- 3C-SiC, Sc substitutional on Si, charge -1: hybrid DFT (HSE06) (remark: from a small supercell, whose images affect the defect strongly) d(Sc–C) for the 4 closest C atoms 2.09 Å, radial force constant k_r between Sc and each of its 4 nearest C neighbours 11.6 eV/Å²